DFT results

With DFT (r2SCAN), we obtain for La3Y3Al2C2 (space group Fmmm) a density of electronic states g(E) within roughly 0.4 eV on either side of the Fermi level of 0.526 states/eV per atom. With DFT (r2SCAN), we obtain for MgO a cell length a of 4.195 Å, a ρ of 3.627 g cm⁻³, a mean nearest-neighbour (NN) spacing of 2.097 Å and an average bond length from Mg to its 6 closest atoms of 2.097 Å. In the lab, it shows a = 4.216 Å (rock salt, powder, 298 K, X-ray diffraction) and a density of 3.58 g/cm³ (periclase, 298 K). With DFT-PBEsol, we obtain for Pd9Al2In (space group Immm) a polycrystalline shear wave velocity of 2.182 km/s and a Debye characteristic temperature from elastic data of 298.6 K. With DFT (r2SCAN), we obtain for RbPtO6Cl (space group P312) (+0.5% uniaxial strain along [0001]) an atomic volume of 14.7 Å^3/atom. With DFT-PBEsol, we obtain for RuNiSn4 (space group R-3m) an elastic stiffness c33 of 156.4 GPa, an elastic stiffness c44 of 41.03 GPa, a ν (Hill average) of 0.353, an isotropic aggregate V_P of 4.210 km/s, a polycrystalline shear wave velocity of 2.007 km/s and a Debye characteristic temperature from elastic data of 246.2 K. With SOGGA, we obtain for Ti2Zr2BiSb (space group Cmcm) (remark: doubtful: the cell and its end members may not have kept one structure) a mixing energy relative to TiZrBi and TiZrSb in the I4/mmm structure of 4.374 meV per atom. With DFT (r2SCAN), we obtain for ordered MgS0.8Te0.2 (space group I-4) an effective mass of electrons of 0.25 m0. With r2SCAN+D3(BJ), we obtain for ordered PtSe1.2Te0.8 (space group P3m1) (at 0.5 GPa) (remark: without LO-TO splitting) a maximum zone-center phonon frequency (no LO-TO splitting) of 208 cm^-1. With DFT (r2SCAN), we obtain for GaAl3PAs3 (space group Cm) (-1.5% biaxial strain in the (010) plane) a longest center-to-vertex distance in the P coordination polyhedron of 2.392 Å and a perpendicular strain ε_⊥ along the (010) normal of 0.910 %. With MACE-MPA-0 (machine-learned potential), we obtain for Mg7S2Se3Te2 (space group R3m) (+1% biaxial strain in the (0001) plane) an atomic volume of 28.3 Å^3/atom. With r2SCAN+D3(BJ)-ATM, we obtain for GaAl3BAs5 (space group R3m) an atomic volume of 20.9 Å^3/atom. Calculations on BaSr3Ag4Sb4 (space group C2/m) with DFT (r2SCAN) yield a heat of formation of -0.89 eV/atom. Calculations on PbGe4C (space group I-4m2) (at 3 GPa) with DFT (r2SCAN) yield a cell length a of 3.799 Å, a lattice parameter c of 17.11 Å, a ρ of 6.858 g cm⁻³, a mean nearest-neighbour (NN) spacing of 2.311 Å and an average distance from the Pb site to its 4 nearest neighbors of 2.625 Å. Calculations on ordered Mg0.5Cd0.5Se0.5S0.5 (space group Pc) with DFT-PBEsol yield a heat of formation of -0.89 eV/atom. Calculations on LaY4Ag (space group P4/mmm) with HSEsol+SOC yield a density of electronic states g(E) within roughly 0.2 eV on either side of the Fermi level of 1.339 states/eV per atom. With vdW-DF3-opt1, we obtain for CaAgSeI (space group R-3m) (on the lattice of CaAgTeI) a calculated minimum direct band gap of 1.399 eV.